Calculated properties

r²SCAN+rVV10 predicts that tetragonal (P42/nmc) Hf0.5Zr0.5O2 with In on 18.8% of the cation sites and compensating vacancies on 4.69% of the O sites (stress-free, one quasi-random Hf13Zr13In6O61 cell) (remark: this method missed its lab check; the polar phase is strongly distorted; a more distorted form of the stress-free polar phase is lower; the tetragonal cell is distorted, and is tetragonal only on average; nearer to cubic than to tetragonal) has an E − E_Pca2_1 of -44.2 meV per formula unit. DFT (PBEsol) predicts that orthorhombic nickel monosilicide (NiSi) (Pnma, #62) (MnP-type cell with c > a > b, balanced biaxial tensile strain in (001), normal direction unconstrained) (remark: not checked against measurements; the structure may change to another form before the highest stress; not well converged with the k-mesh, so an early peak may not be real) has a theoretical biaxial strength at the first true-stress peak of 15.6 GPa and a biaxial ε_eng at σ_peak of 14.5 %.